DFT results

Task: estimate the r²SCAN result for the (11-20) facet of La2BiTe [R-3m, No. 166] (d_slab = 9.2 Å).
Answer: mean nearest-neighbor separation 3.213 angstrom, slab thickness between the outermost nuclei 7.336 angstrom and minimum nearest-neighbour distance 3.146 angstrom

Q: What does r²SCAN give for the (110) facet of Rh4Co [I4/m, No. 87] (d_slab = 12.5 Å)?
A: The mean nearest-neighbor separation is 2.583 angstrom, the slab thickness between the outermost nuclei is 11.50 angstrom and the minimum nearest-neighbour distance is 2.522 angstrom.